Calculated properties

Calculations on WCr2Be4B4 (I4/mmm) with DFT-r2SCAN yield a density of 6.75 g/cc, a formation energy with respect to competing phases of 85 meV per atom, an atomization energy per atom of 5.19 eV/atom and a density of states at the Fermi level of 0.26 per eV per atom. Calculations on Ni3TiO5 (R-3m) with r2SCAN+U yield a density of 5.53 g/cc and a formation energy with respect to competing phases of 15 meV per atom. With r2SCAN+rVV10, we obtain for RhZn3Sb3 (Pm) a density of 7.52 g/cc, a formation energy with respect to competing phases of 80 meV per atom, an atomization energy per atom of 2.94 eV/atom and a density of states at the Fermi level of 0.27 per eV per atom. With DFT-r2SCAN, we obtain for Sr4O2(SO4)S (P1) a density of 4.04 g/cc, a formation energy with respect to competing phases of 79 meV per atom and an atomization energy per atom of 5.05 eV/atom.